{"compound": "Ti2AlN", "space_group": "P63/mmc", "system": "Si substituting for Al, 25% Si", "method": "optB88-vdW", "near-Fermi-level density of states (DOS, window half-width ≈ 0.4 eV) [states/eV per atom]": 0.451}
{"compound": "W3GeSi5", "space_group": "I4mm", "system": "(110) surface, 4.6 Å film", "method": "N12", "near-Fermi-level density of states (DOS, window half-width ≈ 0.2 eV) [states/eV per atom]": 0.775}
{"compound": "Be₂Zn₃Se₅", "space_group": "R3m", "method": "HSE06", "heat of formation [eV atom⁻¹]": -0.85}
{"compound": "stibnite Sb₂S₃", "space_group": "Pnma", "system": "C at the S position (CS) (2-fold site), substituted fraction x = 1/24", "method": "LDA", "largest atomic spin magnetic moment [Bohr magnetons]": 0.021}
{"compound": "Tl2HfSe3", "space_group": "P21/m", "system": "sheet, 1 layer", "method": "optB88-vdW", "electron affinity (EA) [eV]": 3.38}
{"compound": "NbMoO4", "space_group": "I-4m2", "system": "neutral Nb-on-Mo antisite, 30-atom cell", "method": "SOGGA11", "near-Fermi-level density of states (DOS, window half-width ≈ 0.4 eV) [states/eV per atom]": 0.216}
{"compound": "LuFe₄Ge₂", "space_group": "P4₂/mnm", "system": "(100)-oriented surface, 3.5 Å thin film", "method": "PBEsol+DMFT", "largest persistent d-electron local moment in the paramagnet [Bohr magnetons]": 2.243, "largest instantaneous d-shell magnetic moment [Bohr magnetons]": 2.591}
{"compound": "Zr2Ge", "space_group": "I4/mcm", "system": "(101) surface, 6.2 Å film", "method": "PBEsol", "theoretical VBM–CBM gap [eV]": 0.00}
{"compound": "Fe4Pd5", "space_group": "I4/mmm", "method": "r2SCAN", "lowest q = 0 optical phonon frequency ν_opt (minus sign if imaginary) [1/cm]": 60.83}
{"compound": "BaSr₂Fe₂PbO₉", "space_group": "P3̄m1", "method": "r2SCAN", "ρ_calc [g/cm^3]": 6.714, "mean nearest-neighbor separation [Å]": 2.113, "a-axis lattice constant [Å]": 5.657, "length of lattice vector c [Å]": 6.920, "average distance from Ba to its 12 nearest neighbors [Å]": 2.830, "average distance from Sr to its 12 nearest neighbors [Å]": 2.829}
{"compound": "Zr5Ti2N7", "space_group": "R-3m", "method": "SevenNet-0 (machine-learned potential)", "heat of formation [eV atom⁻¹]": -1.69}
{"compound": "BaFeCoP₂", "space_group": "I4̄m2", "system": "neutral Fe on the Co site (FeCo), simulation box of 25 atoms", "method": "r2SCAN", "mean outward displacement of first-shell atoms from the defect site [Å]": -0.019, "largest host-atom relaxation distance [Å]": 0.020}